Calculated properties

Calculations on a (110)-oriented Ti₅NbO₁₂ surface [#12] (O termination above O and 2 Ti) with r²SCAN yield a half the trace of the surface stress tensor (tensile positive) of -1.1 N/m.
Calculations on a (100)-oriented brownmillerite-type Ca₂FeGaO₅ surface (2 O termination above O) with r2SCAN+U yield a half the trace of the surface stress tensor (tensile positive) of -1.8 N/m.
Calculations on a (100)-oriented AuSb₂F₁₂ surface [#2] (F termination above 2 F) with r2SCAN+rVV10 yield a half the trace of the surface stress tensor (tensile positive) of 0.1 N/m.
With r²SCAN, we obtain for a (110)-oriented ZrGa₂ surface [#65] (a half-occupied layer of Ga termination above Ga and Zr) a half the trace of the surface stress tensor (tensile positive) of 2.8 N/m.
With r²SCAN, we obtain for a (100)-oriented iridium triarsenide surface [#204] (a half-occupied layer of As termination above As and Ir) a half the trace of the surface stress tensor (tensile positive) of 1.6 N/m.
With r2SCAN+rVV10, we obtain for a (101)-oriented La₂BiN surface [#129] (Bi termination above La) a half the trace of the surface stress tensor (tensile positive) of 0.9 N/m.
With r²SCAN, we obtain for a (100)-oriented Nb₆Co₁₆Si₇ surface [#225] (a half-occupied layer of Si termination above Nb) a half the trace of the surface stress tensor (tensile positive) of 2.1 N/m.
With r²SCAN, we obtain for a (010)-oriented Y₇Pd₂Se₂ surface [#44] (a half-occupied layer of YSe₂ termination above Y) a half the trace of the surface stress tensor (tensile positive) of 0.4 N/m.
Calculations on a (001)-oriented BaMn₂P₂ surface [#139] (a half-occupied layer of Ba termination above P) with r²SCAN (remark: The ionisation energy lies outside the usual range, so it may be wrong) yield a half the trace of the surface stress tensor (tensile positive) of 0.1 N/m.
Calculations on a (011)-oriented Sc₂SeS₂ surface [#71] (S termination above Sc) with r²SCAN yield a half the trace of the surface stress tensor (tensile positive) of 0.3 N/m.
Calculations on a (150)-oriented Bi₂OS₂ surface [#36] (BiS termination above Bi) with r²SCAN yield a half the trace of the surface stress tensor (tensile positive) of -0.1 N/m.
Calculations on the (110) surface of Ca4Bi2O [I4/mmm] (ending in half a plane of Ca over Ca2Bi2O) with r2SCAN+rVV10 yield a half the trace of the surface stress tensor (tensile positive) of 0.5 N/m.
Calculations on a (001)-oriented CaRu₂As₂ surface [#139] (a half-occupied layer of Ca termination above As) with r²SCAN yield a half the trace of the surface stress tensor (tensile positive) of 1.3 N/m.
With r²SCAN, we obtain for the (100) surface of Rh3Si4 [Pnma] (ending in Rh over Si) a half the trace of the surface stress tensor (tensile positive) of 3.5 N/m.
With r²SCAN, we obtain for a (101)-oriented Li₂LaTa₂O₇ surface [#139] (a half-occupied layer of La termination above O) a half the trace of the surface stress tensor (tensile positive) of 1.7 N/m.
Calculations on a (001)-oriented Sr₂Ru₂Ge₂N surface [#12] (Sr termination above Ge) with r²SCAN yield a half the trace of the surface stress tensor (tensile positive) of 0.8 N/m.